Computed values

r2SCAN-D4//ωB97X-D3(BJ) gives the insertion channel of the gas-phase GeH2 + AlCl3 reaction leading to Al(GeH2Cl)Cl2 (remark: the same calculation in ωB97M-V missed its lab check on activation energies) an enthalpy of the singlet transition state for step 2 of 2 relative to the separated reactants at 298 K of -118.5 kJ mol⁻¹.